DFT results

a regular Ga-O bond near the interface of amorphous Al2O3 on amorphous InGa3Zn2O8, 1.3 Å into the amorphous Al2O3 from interface 1, total charge 0, reaction: among the atoms of Ga-O + H2, a step that breaks H-H and forms O-H and Al-H by hybrid DFT (HSE06) (remark: one path at one site in one model; a more direct path may be much lower; a higher saddle may be missing; not checked against measurements) => energy at the top of the minimum-energy path relative to the unreacted neutral site and isolated H2 2.44 eV